DFT results

With r2SCAN+rVV10, we obtain for InTaO3 in R-3, No. 148 a crystal density of 6.76 g/cm³, a signed distance to the hull of all other phases (positive above) of 92 meV atom⁻¹ and a cohesive energy (E_coh) of 6.31 eV atom⁻¹.
With r²SCAN, we obtain for anilite (Cu7S4) a crystal density of 5.70 g/cm³, a signed distance to the hull of all other phases (positive above) of 6 meV atom⁻¹, a cohesive energy (E_coh) of 3.79 eV atom⁻¹ and a density of states at the Fermi energy of 0.39 per eV per atom. In experiments on it, the density is 5.68 g/cm³ (anilite, calculated from X-ray cell).
With r²SCAN, we obtain for AlZr3N2 in P63/mmc, No. 194 a crystal density of 6.11 g/cm³, a signed distance to the hull of all other phases (positive above) of 47 meV atom⁻¹, a cohesive energy (E_coh) of 6.48 eV atom⁻¹ and a density of states at the Fermi energy of 0.39 per eV per atom.
Calculations on Co2RuSi2 in Pmma with r²SCAN yield a crystal density of 7.45 g/cm³, a signed distance to the hull of all other phases (positive above) of 265 meV atom⁻¹, a cohesive energy (E_coh) of 5.19 eV atom⁻¹ and a density of states at the Fermi energy of 0.68 per eV per atom.